Calculated properties

r2SCAN gives ThUC₂ (space group I4₁/amd) a magnetization M of 0.00 μB/atom.

r²SCAN+D4 predicts that (NH₂S₂Cl)₂(S₂Cl₂)(Cl₂)₂ (space group C2) has a magnetization M of 0.00 μB/atom.